At the HSE12s level, β-lead dioxide (P4₂/mnm, No. 136) (ε_biax = +1.2% in the (100) plane) shows a calculated band gap of 0.49 eV. Experiment gives unstrained PbO2 (β, P42/mnm) an optical gap of 1.7 eV.
According to MGGAC, Hf₃ZrTi₂Au₃Cu₃ (Cmm2, No. 35) (+2.4% [001] uniaxial strain, lateral dimensions fixed) has a density of states within about 0.4 eV of the Fermi level of 0.514 states/eV per atom.
At the r2SCAN level, MnTlAl₂ (I4/mmm, No. 139) (remark: not the ground state) shows a lowest optical phonon at the zone centre (negative if imaginary) of 77.62 cm⁻¹.
At the WC level, MgCd5S6 (Cm) shows a volume of 24.6 Å³ per atom.
According to SevenNet-l3i5 (machine-learned potential), Na₃TeO₃F₃ (R3, No. 146) has an elastic constant C44 of 22.05 GPa, a Poisson's ratio (Hill average) of 0.269, a longitudinal speed of sound in a polycrystal of 4.502 km/s, a transverse speed of sound in a polycrystal of 2.529 km/s and an elastic Debye temperature of 347.2 K.
According to PBEsol, W₂TaNbC₄ (Pmmm, No. 47) has a formation energy of -0.24 eV per atom.
According to PBEsol, WPd₃ (P6₃/mmc, No. 194) (lattice fixed to that of WRh₃) (remark: without LO-TO splitting) has a highest zone-center phonon of 251 cm⁻¹.
At the N12 level, TiPtAg (P4/nmm) shows a formation energy of -0.48 eV per atom.
According to r2SCAN, SnCdZnO₃ (P3̄m1, No. 164) has a lowest optical phonon at the zone centre (negative if imaginary) of -119.3 cm⁻¹.
According to TASK, BaAu2SiSe2Te2 (C2) (on the lattice of BaAg2SiSe2Te2) has a calculated smallest direct gap of 1.174 eV.
According to r2SCAN, Ba₂LuO₃F (P4/nmm, No. 129) has a calculated band gap of 3.47 eV.
At the PET-MAD-S 1.6 (machine-learned potential) level, Mg₃VRh₄ (R3̄m, No. 166) (remark: without LO-TO splitting) shows a highest zone-center phonon of 326 cm⁻¹.